First-principles data

When an In atom (bonded to 6 O at 2.08 to 2.56 Å) in amorphous In-Ga-O with In:Ga = 3:1 (defect-free, quenched sample 6) is calculated with r2SCAN (remark: such values missed their lab check, which had only other elements; a learned potential made the glass; the sign means little, as η is near 1), the quadrupole coupling constant C_Q of ¹¹⁵In is -174 MHz and the η (EFG) is 0.91.
When an In atom (bonded to 6 O; 3.50 Å from the defect) at an O vacancy holding two H (charge 0; as two H on metals; the missing O was bonded to 4 In; nearest metals In at 1.9 Å, In at 2.1 Å, In at 2.4 Å, In at 2.6 Å and In at 3.4 Å) in amorphous In-Zn oxide (In:Zn = 2:1) is calculated with LAK on r²SCAN geometries (remark: such values missed their lab check, which had only other elements; a learned potential made the glass; the sign means little, as η is near 1), the quadrupole coupling constant C_Q of ¹¹⁵In is 259 MHz.
When an In atom (bonded to 6 O; to 5 O without the defect; 3.57 Å from the defect) at an O vacancy with one H 2.8 Å away (charge -1; as H on metal; the missing O was bonded to 2 In and 2 Ga; the metals nearest to the vacant site are In at 1.8 Å, Ga at 1.9 Å, In at 2.2 Å, Ga at 2.5 Å and Ga at 3.6 Å) in amorphous In-Ga-O with In:Ga = 2:1 is calculated with LAK on r²SCAN geometries (remark: such values missed their lab check, which had only other elements; a learned potential made the glass; metals trap two of the electrons, and in HSE06 such forms are almost never as stable as charge +1; includes a lasting rearrangement of the glass), the quadrupole coupling constant C_Q of ¹¹⁵In is -172 MHz.
We ran r2SCAN on an In atom (bonded to 5 O; 3.31 Å from the defect) at two interstitial H from a split H2 (charge 0; as one H on metal and a hydroxyl; the metals nearest to either H are In at 1.9 Å, In at 2.0 Å, In at 2.5 Å, In at 2.6 Å and In at 2.7 Å) in amorphous In-Ga-Zn oxide (In:Ga:Zn = 10:1:1) (remark: such values missed their lab check, which had only other elements; a learned potential made the glass) and found that its quadrupole coupling constant C_Q of ¹¹⁵In is -375 MHz and its η (EFG) is 0.61.
When an In atom (bonded to 5 O at 2.11 to 2.22 Å) in amorphous In-Zn oxide (In:Zn = 5:1) (defect-free, quenched sample 7) is calculated with r2SCAN (remark: such values missed their lab check, which had only other elements; a learned potential made the glass), the quadrupole coupling constant C_Q of ¹¹⁵In is 113 MHz and the η (EFG) is 0.85.
We ran HSE06 on r²SCAN geometries on an In atom (bonded to 5 O; to 6 O without the defect; 2.37 Å from the defect) at an O vacancy (charge 0; the missing O was bonded to 2 In and 2 Ga; nearest metals Ga at 1.7 Å, Ga at 1.8 Å, In at 2.0 Å, In at 2.4 Å and In at 3.5 Å) in In-Ga-Zn oxide (amorphous, 3:2:1 metal atomic ratio) (remark: such values missed their lab check, which had only other elements; a learned potential made the glass; includes a lasting rearrangement of the glass) and found that its quadrupole coupling constant C_Q of ¹¹⁵In is -184 MHz.
When an In atom (bonded to 5 O at 2.02 to 2.20 Å) in In-Ga-Zn oxide (amorphous, 2:3:1 metal atomic ratio) (defect-free, quenched sample 4) is calculated with HSE06 on r²SCAN geometries (remark: such values missed their lab check, which had only other elements; a learned potential made the glass; the sign means little, as η is near 1), the quadrupole coupling constant C_Q of ¹¹⁵In is -189 MHz.
When an In atom (bonded to 6 O; to 5 O without the defect; 2.46 Å from the defect) at interstitial H (charge +1; as a hydroxyl; nearest metals In at 2.5 Å, In at 2.6 Å, In at 2.7 Å, Ga at 2.8 Å and Ga at 2.8 Å) in amorphous In-Ga-O with In:Ga = 1:1 is calculated with HSE06 on r²SCAN geometries (remark: such values missed their lab check, which had only other elements; a learned potential made the glass; includes a lasting rearrangement of the glass; the sign means little, as η is near 1), the quadrupole coupling constant C_Q of ¹¹⁵In is -203 MHz.
When an In atom (bonded to 5 O; 3.07 Å from the defect) at an O vacancy holding one H (charge +1; as H on metal; the missing O was bonded to 1 In and 3 Zn; nearest metals Zn at 1.7 Å, Zn at 2.0 Å, Zn at 2.3 Å, In at 2.8 Å and In at 3.1 Å) in amorphous In-Zn-O with In:Zn = 1:2 is calculated with r2SCAN (remark: such values missed their lab check, which had only other elements; a learned potential made the glass; includes a lasting rearrangement of the glass; the sign means little, as η is near 1), the quadrupole coupling constant C_Q of ¹¹⁵In is 141 MHz and the η (EFG) is 0.90.
We ran r2SCAN on an In atom (neighbours O at 2.09, 2.26, 2.27, 2.29, 2.31 and 2.34 Å; nearest metal Ga at 3.08 Å; 3.84 Å from the defect) at an O vacancy (charge +2; the missing O was bonded to 2 In and 1 Ga; nearest metals Ga at 1.8 Å, In at 2.0 Å, In at 2.5 Å, In at 3.4 Å and Zn at 3.5 Å) in In-Ga-Zn oxide (amorphous, 3:1:1 metal atomic ratio) (remark: such values missed their lab check, which had only other elements; a learned potential made the glass; includes a lasting rearrangement of the glass; the sign means little, as η is near 1) and found that its quadrupole coupling constant C_Q of ¹¹⁵In is 170 MHz and its η (EFG) is 0.90.